Relaxed structures from a DFT study of W on Si's site near the interface of SiO2 on Si3N4

They can include metastable forms and reference structures, such as a clean host or a free molecule. Learned potentials proposed many of the starting structures, and made any amorphous part.

A periodic cell (H22N162O150Si193W, net moment 2 μB), relaxed in HSE06:
528
Lattice="11.3 11.3 0 -11.3 11.3 0 0.0291 0.0511 25.4063" pbc="T T T"
Si 1.008 8.029 0.012
O 8.486 8.96 0.123
O -5.013 10.15 0.124
Si -4.459 8.627 0.236
O 6.316 10.181 0.158
O -2.253 5.886 0.343
Si 6.943 8.688 0.294
Si -8.079 9.732 0.296
Si 3.227 9.766 0.317
O -0.839 10.612 0.335
O 10.592 10.626 0.327
N 1.773 6.581 0.379
O -2.283 17.228 0.353
N 1.808 17.764 0.353
N -0.554 19.177 0.449
N -0.609 7.913 0.45
Si -1.676 2.23 0.673
O 5.007 5.96 0.747
Si -1.667 13.569 0.703
N -7.091 8.373 0.799
N 4.211 8.421 0.832
O 5.006 17.22 0.788
O -0.215 2.91 0.879
N 1.668 9.342 0.879
N 1.697 20.555 0.883
Si 1.141 1.966 1
O -0.214 14.261 0.95
Si -5.182 16.121 1.047
Si 3.456 3.871 1.146
N -7.526 11.15 1.074
N 3.788 11.179 1.099
Si 1.153 13.335 1.071
Si 6.139 16.1 1.086
N -2.98 3.095 1.303
Si -5.795 10.926 1.27
Si 5.517 10.94 1.301
N -3.002 14.418 1.282
Si 3.487 15.136 1.342
Si -1.283 6.621 1.408
Si -1.283 17.93 1.413
O 2.54 2.571 1.503
N -5.042 12.36 1.589
N 6.279 12.362 1.642
N -6.239 14.838 1.638
O 2.557 13.85 1.691
N 5.098 14.827 1.742
N -4.671 7.973 1.829
N -2.048 12.199 1.849
N 9.268 12.158 1.828
N 6.635 8.003 1.855
Si 10.645 11.142 1.898
Si -0.695 11.152 1.897
N -0.072 5.528 1.996
Si 1.549 6.159 1.981
N -0.093 16.817 2.006
Si 1.529 17.436 1.976
Si -3.544 12.925 2.067
Si 7.792 12.905 2.096
N 0.695 0.896 2.233
N 0.67 12.196 2.224
N 2.739 4.968 2.264
N 2.719 16.267 2.349
N -4.169 5.291 2.421
Si -6.264 8.431 2.372
Si 5.045 8.46 2.394
N -4.203 16.605 2.407
Si 1.305 9.229 2.586
Si 1.313 20.494 2.575
Si -5.815 13.499 2.661
Si 5.535 13.478 2.743
Si -3.241 3.906 2.803
N -6.096 10.074 2.788
N 5.212 10.096 2.822
Si -3.281 15.218 2.789
Si -3.9 6.931 2.948
N -2.143 7.111 2.893
N -0.321 9.792 2.858
Si -7.55 11.035 2.866
Si 3.762 11.053 2.894
N -2.15 18.411 2.899
H -1.023 20.363 2.943
N -0.307 21.075 2.856
H -1.025 9.069 2.954
Si -3.907 18.234 2.955
N 1.484 7.575 3.08
N 1.48 18.846 3.083
Si -0.291 4.625 3.448
N -4.264 13.883 3.383
N 7.095 13.867 3.426
H 3.628 6.926 3.47
N -8.912 10.191 3.508
N 2.389 10.21 3.516
Si -0.327 15.923 3.455
H 3.606 18.227 3.473
N -7.016 12.596 3.585
N 4.313 12.593 3.646
N 0.913 3.434 3.704
N -1.783 3.86 3.737
N -6.893 7.501 3.685
N 4.408 7.52 3.695
N 0.87 14.732 3.747
N -1.822 15.156 3.726
Si 0.724 1.709 3.823
Si 2.427 4.245 3.78
Si 0.706 13.003 3.836
Si 2.376 15.545 3.858
H -1.557 1.889 4.1
H -1.576 13.169 4.094
N -0.82 1.302 4.453
Si -1.636 6.715 4.529
N -0.836 12.588 4.454
Si -1.649 18.018 4.533
N -0.125 6.002 4.638
N -4.474 7.378 4.573
N 6.826 7.383 4.583
N -0.143 17.299 4.644
N 2.434 5.671 4.678
Si 1.357 6.922 4.715
N 2.412 16.973 4.737
Si 1.339 18.221 4.728
N -9.333 12.449 4.903
N 1.96 12.451 4.91
N 3.454 3.533 4.956
N 3.424 14.832 5.006
N -2.856 5.555 5.105
Si -9.404 10.725 5.094
Si 1.896 10.727 5.106
Si -7.768 13.171 5.081
Si 3.523 13.171 5.115
N -2.867 16.856 5.11
Si -6.057 7.209 5.154
Si 5.245 7.215 5.16
H -3.906 13.771 5.192
H 7.429 13.772 5.202
Si -2.279 15.318 5.445
Si -2.255 4.025 5.455
N 0.328 10.414 5.673
N 0.328 21.718 5.669
N -2.034 7.778 5.838
Si -1.017 11.608 5.78
Si 10.288 11.616 5.776
N -2.037 19.077 5.846
Si 3.308 4.989 5.925
Si -3.512 6.848 5.913
N -3.249 14.008 5.944
Si -3.516 18.148 5.922
N 4.863 5.673 6.012
N 8.074 14.018 5.962
Si 3.307 16.296 5.965
N 4.869 16.967 6.015
N 1.873 7.686 6.204
N -8.23 10.142 6.234
N 3.07 10.141 6.244
N 1.856 18.999 6.215
N -2.379 10.679 6.27
N 8.924 10.684 6.268
H -0.439 5.005 6.371
H -5.75 10.669 6.416
H 5.552 10.671 6.422
H -0.456 16.289 6.351
N -6.237 8.274 6.55
N 5.067 8.28 6.556
N -1.129 15.589 6.64
N -1.119 4.311 6.656
N -7.118 12.837 6.664
N 4.177 12.833 6.688
Si -7.945 8.525 6.794
Si 3.36 8.521 6.797
Si -2.007 9.081 6.888
Si -2.006 20.386 6.888
Si -7.022 11.134 6.96
Si 4.281 11.13 6.972
N -0.57 0.849 7.318
N 2.281 5.159 7.342
N -0.571 12.147 7.319
N -4.296 6.554 7.387
Si 0.352 10.636 7.38
N 2.284 16.472 7.376
Si -5.513 16.572 7.423
Si 5.795 16.571 7.425
N -4.301 17.853 7.395
Si 0.354 21.938 7.375
Si -3.833 13.787 7.539
Si 7.474 13.791 7.549
N -5.237 14.844 7.64
N 6.066 14.843 7.647
Si 1.84 6.782 7.731
N -3.607 9.159 7.73
N 7.694 9.163 7.731
Si -3.322 10.892 7.741
Si 7.981 10.896 7.741
Si 1.833 18.095 7.743
Si -4.973 8.133 7.843
Si 6.328 8.135 7.848
N -0.542 9.279 7.945
N -4.505 12.167 7.908
N 6.798 12.171 7.914
N -0.541 20.583 7.945
N -9.668 11.506 8.136
N 1.63 11.506 8.14
Si -6.621 13.845 8.073
Si 4.68 13.847 8.087
Si -1.041 3.794 8.244
Si -1.046 15.09 8.233
N 0.591 3.155 8.269
N 3.171 7.682 8.322
N 0.589 14.455 8.265
N 3.169 18.993 8.324
Si 0.535 1.492 8.409
Si 0.533 12.792 8.409
N -2.368 2.715 8.505
N -2.373 14.011 8.494
Si 1.965 4.062 8.613
Si 1.959 15.363 8.628
N -7.087 10.847 8.688
N 4.215 10.842 8.698
N 4.903 5.538 8.844
N 4.909 16.843 8.843
N 0.59 6.945 8.927
N -8.03 14.384 8.87
N 3.269 14.388 8.88
N 0.587 18.252 8.941
N -2.425 11.16 9.181
N 8.878 11.159 9.181
Si -5.638 11.67 9.226
Si 5.664 11.669 9.233
Si 0.244 8.597 9.29
Si 0.239 19.905 9.296
Si 4.305 7.011 9.438
Si -8.707 10.969 9.425
Si 2.592 10.967 9.429
Si 4.303 18.315 9.435
N -5.678 8.145 9.457
N 5.623 8.143 9.459
N -1.072 4.859 9.587
Si -1.893 12.756 9.572
Si 9.412 12.754 9.576
N -1.075 16.155 9.576
H -6.02 16.278 9.599
H 5.28 16.284 9.601
N -6.204 13.158 9.697
N 5.094 13.156 9.706
N 1.694 9.543 9.857
N 1.69 20.849 9.86
N -0.209 1.263 9.967
N -0.213 12.566 9.966
H -1.909 4.815 10.147
N 1.723 4.837 10.146
H -1.935 16.155 10.104
Si 0.256 5.739 10.192
N 1.708 16.129 10.161
Si 0.247 17.039 10.196
N -4.834 10.649 10.289
N 6.469 10.645 10.293
Si -7.733 13.594 10.405
Si 3.562 13.594 10.411
Si -3.25 11.18 10.671
Si 8.055 11.176 10.671
N -8.889 12.293 10.659
N 2.406 12.292 10.662
Si -5.425 9.137 10.835
Si 5.876 9.133 10.838
N -0.391 8.673 10.882
N -0.395 19.981 10.889
N 3.876 6.487 11.033
H -2.498 7.032 11.036
N -2.859 12.876 10.969
N 8.445 12.872 10.972
N 3.866 17.789 11.026
H -2.496 18.335 11.023
Si 2.936 5.019 11.34
Si 2.927 16.32 11.345
Si 0.655 0.856 11.366
Si 0.648 12.156 11.366
Si 1.177 9.205 11.455
Si 1.175 20.51 11.458
N -7.63 14.771 11.705
N 3.664 14.772 11.707
N -0.124 6.248 11.83
Si -1.323 7.531 11.762
N -0.13 17.551 11.833
Si -1.327 18.833 11.76
O -4.242 8.745 11.912
O 7.058 8.736 11.914
N -6.819 9.164 11.906
N 4.482 9.159 11.909
N -2.592 10.76 12.226
N 8.71 10.754 12.226
Si -7.532 7.632 12.309
Si 3.772 7.628 12.317
N -10.346 10.674 12.268
N 0.949 10.671 12.264
N 2.044 8.01 12.39
N 2.042 19.314 12.391
Si -2.219 12.472 12.482
Si 9.087 12.466 12.483
N -0.508 1.588 12.591
N -0.513 12.89 12.592
O 2.238 5.412 12.767
O 2.235 16.718 12.774
Si 1.16 6.611 12.923
O 5.596 16.032 12.936
Si 1.156 17.917 12.927
Si -3.854 9.935 12.995
Si 7.448 9.928 12.993
N -5.205 11.056 13.025
N 6.096 11.051 13.024
O -5.706 16.025 12.969
N -1.689 8.158 13.314
Si -6.677 10.233 13.306
Si 4.62 10.231 13.305
Si -6.788 14.821 13.261
Si 4.521 14.825 13.25
N -1.705 19.45 13.312
H -1.117 8.97 13.518
O -8.023 11.114 13.504
O 3.271 11.111 13.502
H -1.132 20.26 13.521
O -5.907 13.526 13.592
O 5.407 13.531 13.577
N -6.643 7.05 13.748
O -3.266 12.946 13.655
O 8.039 12.939 13.656
N 4.649 7.047 13.765
Si -9.583 10.744 13.785
Si 1.709 10.742 13.782
Si -5.292 5.959 13.909
O -3.847 6.749 13.882
Si -4.791 12.441 13.946
Si 6.512 12.439 13.94
O -3.858 18.028 13.934
Si -5.311 17.247 13.952
Si 0.113 1.873 14.135
Si 0.11 13.176 14.136
O 1.149 3.099 14.232
O 1.155 14.395 14.223
O 0.845 6.879 14.502
Si -2.89 7.936 14.513
O 0.839 18.191 14.505
Si -2.894 19.229 14.524
O 3.576 3.716 14.616
N -3.727 9.439 14.645
N 7.57 9.433 14.642
O -10.344 11.876 14.61
O 0.944 11.871 14.608
O 3.588 15.011 14.608
O 1.514 9.425 14.665
O 1.523 20.73 14.672
N -6.444 9.543 14.891
N 4.851 9.543 14.889
O -1.063 2.1 15.195
Si -6.779 7.916 15.238
O -1.064 13.416 15.199
O -5.099 5.161 15.317
Si 4.515 7.92 15.252
Si 2.227 3.289 15.44
Si 1.528 8.022 15.446
Si 2.235 14.59 15.428
O -5.156 16.455 15.372
O -4.896 11.828 15.459
O 6.398 11.829 15.454
Si 1.535 19.327 15.452
Si -5.012 10.192 15.627
Si 6.288 10.191 15.614
O 3.044 7.64 15.837
O 3.052 18.93 15.823
O -2.194 7.751 15.957
O -2.172 19.065 15.958
O -5.667 7.396 16.326
O 5.62 7.402 16.349
O -8.891 13.18 16.273
O 2.394 13.177 16.263
O 1.529 4.37 16.483
O 1.557 15.688 16.461
Si -4.972 5.965 16.709
Si -4.976 17.278 16.749
Si -1.068 1.962 16.796
O -0.801 5.796 16.84
Si -1.064 13.288 16.802
O -0.782 17.098 16.833
O 0.804 8.241 16.864
O 0.827 19.551 16.877
Si -2.009 6.787 17.238
O -5.156 9.98 17.242
O 6.15 9.962 17.222
O 8.745 12.821 17.166
O -2.565 12.914 17.192
Si -1.99 18.091 17.231
O 0.087 0.96 17.293
O -3.484 6.097 17.338
O 0.065 12.245 17.281
O -3.464 17.401 17.317
Si 0.194 4.656 17.406
Si -9.608 12.198 17.403
Si 1.672 12.187 17.384
Si 0.233 15.975 17.398
O -0.741 3.358 17.497
O -9.329 10.578 17.513
O 1.955 10.564 17.494
O -0.681 14.665 17.507
O 5.467 16.413 17.734
O -5.79 16.477 17.856
Si 1.207 9.235 18.092
Si 1.221 20.547 18.108
O -6.618 14.105 18.38
O 4.671 14.083 18.379
Si 7.961 13.066 18.545
Si -5.46 10.78 18.627
Si 5.82 10.755 18.6
Si -3.33 13.11 18.589
O 7.268 14.53 18.58
O -1.649 7.507 18.66
O -0.208 9.684 18.742
O 4.368 11.45 18.75
O -4.452 12.004 18.715
O 6.817 11.987 18.703
O 2.253 12.856 18.743
O -4.038 14.565 18.701
Si 5.797 15.196 18.728
O -1.637 18.803 18.656
O -6.907 11.483 18.799
O -9.03 12.873 18.762
Si -5.521 15.217 18.814
O -0.202 20.982 18.753
O 0.544 5.06 18.918
O 0.599 16.385 18.901
Si 3.82 12.929 19.132
O 2.07 8.348 19.175
Si -7.466 12.964 19.159
O 2.099 19.684 19.19
Si -1.332 20.135 19.549
Si -1.325 8.835 19.551
O -2.244 12.787 19.732
O 9.031 12.762 19.706
O -2.735 9.572 19.785
O 8.546 9.564 19.752
O -5.256 9.838 19.936
O 6.013 9.799 19.898
O 5.738 15.915 20.165
O 3.84 17.861 20.227
O 3.807 6.538 20.28
O -5.687 15.842 20.29
Si 0.698 4.926 20.515
Si 2.466 7.444 20.478
Si 0.744 16.259 20.502
Si 2.504 18.764 20.482
O 1.822 3.788 20.729
O 3.92 13.389 20.676
O -7.359 13.464 20.694
O 1.848 15.101 20.73
Si 7.344 9.809 20.825
O 1.28 6.404 20.943
Si -3.927 9.829 20.866
O 1.316 17.73 20.926
O -0.694 8.736 21.059
Si 4.845 16.899 21.082
O -0.734 20.029 21.066
Si 4.779 5.592 21.188
Si 8.903 12.26 21.239
O -0.663 4.466 21.315
Si -2.328 12.278 21.263
O -0.639 15.829 21.288
O -3.627 11.308 21.513
O 7.601 11.292 21.47
Si 3.14 14.527 21.513
Si 3.074 3.212 21.564
O -1.057 11.348 21.626
O 10.162 11.325 21.62
O 2.832 8.463 21.692
O 2.858 19.764 21.716
O -5.492 6.509 21.977
O 5.8 6.485 22.041
O -4.02 8.684 22.009
O 7.256 8.67 21.969
O 8.833 13.689 22.007
O 4.005 15.823 21.961
O 3.844 4.577 22.102
O -2.33 13.693 22.053
Si -0.47 9.941 22.15
Si -0.504 21.241 22.151
O 1.099 10.232 22.428
O 1.076 21.551 22.369
Si -1.302 3.444 22.454
Si -1.247 14.84 22.465
O -8.737 13.617 22.779
O 2.668 13.748 22.822
O -0.149 2.392 22.882
Si -4.475 7.373 22.876
Si 6.841 7.391 22.891
Si -9.136 9.21 22.961
Si 2.199 9.186 22.975
O -0.003 13.97 22.995
O -3.17 17.77 23.248
O -3.199 6.447 23.277
O -1.167 9.44 23.514
O -1.19 20.749 23.527
Si 1.247 2.652 23.639
O -1.969 4.258 23.697
Si 1.414 14.23 23.686
O -1.947 15.62 23.702
O 1.158 4.271 23.804
O 1.333 8.05 23.802
O 1.46 15.906 23.756
O 1.274 19.44 23.798
O 3.861 6.885 23.902
O 3.676 17.832 24.008
O -8.097 9.832 24.052
O 3.2 9.847 24.07
W 2.373 5.711 24.225
Si -2.946 5.323 24.434
N -5.187 7.771 24.383
N 6.259 7.829 24.442
Si -2.947 16.668 24.428
Si 2.546 16.791 24.59
H -1.751 13.123 24.742
H 9.471 13.083 24.721
O 1.363 1.596 24.866
O 1.502 13.185 24.921
O 3.373 4.238 24.996
O -4.362 4.752 25.029
O -4.362 16.081 24.998
Si -6.593 7.157 25.13
Si 4.806 7.263 25.146
Si -1.382 9.295 25.102
Si -1.284 20.607 25.129
O 3.36 15.529 25.198
O -2.891 8.892 25.337
Si 1.094 19.282 25.39
